compound & space group & system & method & result \\
\hline
MgScB4 & Pmmm & superlattice period 1 + 1 & HSE06 & density of states within about 0.4 eV of the Fermi energy 0.148 states/eV per atom \\
BaSrCa2Au4Zn4 & C2/m & - & r2SCAN & density of states within about 0.4 eV of the Fermi energy 0.545 states/eV per atom; G_Hill 13.84 GPa; aggregate Young's modulus Y (VRH) 38.17 GPa; highest zone-center phonon frequency of the computed cell 192.4 cm-1; formation energy referenced to the P-3m1 phases of BaCaAu2Zn2 and SrCaAu2Zn2 2.960 meV per atom; Hill-averaged Poisson ratio 0.380 \\
CrNi4 & I4/m & - & rVV10 & density of states within about 0.4 eV of the Fermi energy 1.379 states/eV per atom \\
In2Ga4N4SbAs & C2 & - & PBEsol & density of states within about 0.4 eV of the Fermi energy 0.237 states/eV per atom; highest zone-center phonon frequency of the computed cell 693.5 cm-1 \\
Sr3Ca3Pt3Ag2Au & C2 & under biaxial strain of +1.2% in the (100) plane & HSE06 & density of states within about 0.4 eV of the Fermi energy 0.343 states/eV per atom; E_strain 2.188 meV per atom; mean in-plane stress σ∥ (positive = tensile) 1.049 GPa \\
HfW2C2 & C2/m & - & HSE06 & density of states within about 0.4 eV of the Fermi energy 0.350 states/eV per atom \\
BaSrPd2Ge6 & Amm2 & - & HSE06 & density of states within about 0.4 eV of the Fermi energy 0.294 states/eV per atom; highest zone-center phonon frequency of the computed cell 219.4 cm-1; formation energy referenced to the I4mm phases of BaPdGe3 and SrPdGe3 1.928 meV per atom \\
TaWCoRu5 & Immm & - & OFR2 & density of states within about 0.4 eV of the Fermi energy 0.976 states/eV per atom; formation energy referenced to the I4/mmm phases of Ta2CoRu5 and W2CoRu5 -2.762 meV per atom \\
Pt4Si3Ge5 & P-43m & - & HSE06 & density of states within about 0.4 eV of the Fermi energy 0.293 states/eV per atom; highest zone-center phonon frequency of the computed cell 318.7 cm-1 \\
Zr3C2Si & P63/mmc & - & PBEsol & density of states within about 0.4 eV of the Fermi energy 0.277 states/eV per atom; G_Hill 125.4 GPa; aggregate Young's modulus Y (VRH) 305.0 GPa; single-crystal elastic constant C11 336.6 GPa; single-crystal elastic constant C12 94.45 GPa; single-crystal elastic constant C13 108.2 GPa \\
Sc3SnO & Pm-3m & - & WC & density of states within about 0.4 eV of the Fermi energy 0.950 states/eV per atom \\
CoIr2NiSi2 & I-4 & - & PBEsol & density of states within about 0.4 eV of the Fermi energy 0.803 states/eV per atom; G_Hill 69.62 GPa; aggregate Young's modulus Y (VRH) 189.7 GPa; highest zone-center phonon frequency of the computed cell 466.0 cm-1; formation energy referenced to the P-4m2 phases of Ir3NiSi2 and Co3NiSi2 20.36 meV per atom; Hill-averaged Poisson ratio 0.362 \\